Computed values

crystal & method & remark & Ea relative to separately adsorbed reactants [eV] \\
\hline
surface reaction CH2CHCH2* + O* ⟶ CH2CHCH* + OH* on the Ru(0001) slab & rev-vdW-DF2 & this method missed its lab check & 1.46 \\
surface reaction CH3OH* + F* ⟶ CH3O* + HF* on the Mo(110) slab & optB88-vdW//rev-vdW-DF2 & the same calculation in rev-vdW-DF2 missed its lab check; a lower minimum lies just before the saddle & 0.45 \\